[r2SCAN+rVV10] Ge(111), with one H on each top Ge atom, etch step (*Ge)GeH3 + *Ge-H → *Ge + *Ge + GeH4(g) (GeH4 leaving, with a neighbour's H; once the site has reacted with 2 H2), 1.25 nm² cell (remark: so low a frequency is only rough): lower-bound value of the transition structure's imaginary frequency = 94 1/cm
[r2SCAN+rVV10] α-cristobalite SiO2(101) with a single-silanol surface concentration of 4.9 × 10¹⁴ cm⁻², reaction O-GaMe2* + iPrOH → O-GaMe(OiPr)* + CH4 (co-reactant's ligand exchange; following O-H* + GaMe3 → O-GaMe2* + CH4; the grafted Ga is bonded to one O and one OH of the surface), cell area 1.63 nm²: saddle-point imaginary-mode frequency (lower bound) = 1224 1/cm